Calculated properties

Compound & Symmetry & Theory & Result \\
\hline
Ga2 In9 Mg1 & P4/mmm & r²SCAN & free-carrier plasma energy without interband screening 7.92 eV; minimum unscreened plasma energy over polarizations 7.17 eV; lowest plasmon energy ħω_pl 11.48 eV; plasmonic figure of merit −ε′/ε″ at 633 nm 2.5; absorptance averaged over the solar spectrum in the opaque limit 10 %; VLT (10 nm film) 13 % \\
Pt5 Sb1 Zr1 & P4/mmm & r²SCAN & free-carrier plasma energy without interband screening 3.16 eV; minimum unscreened plasma energy over polarizations 3.05 eV; absorptance averaged over the solar spectrum in the opaque limit 41 %; VLT (10 nm film) 10 %; mean interband ε″ (800–2500 nm) 36 \\
N1 Pt2 Ta3 & P4$_1$32 & r²SCAN & free-carrier plasma energy without interband screening 2.18 eV; lowest plasmon energy ħω_pl 18.30 eV; absorptance averaged over the solar spectrum in the opaque limit 40 %; VLT (10 nm film) 23 %; mean interband ε″ (800–2500 nm) 60 \\
Ga4 Ir2 Y1 Zr1 & Amm2 & r²SCAN & free-carrier plasma energy without interband screening 4.03 eV; minimum unscreened plasma energy over polarizations 3.10 eV; lowest plasmon energy ħω_pl 16.96 eV; absorptance averaged over the solar spectrum in the opaque limit 44 %; VLT (10 nm film) 27 %; width of the hyperbolic region 0.00 eV \\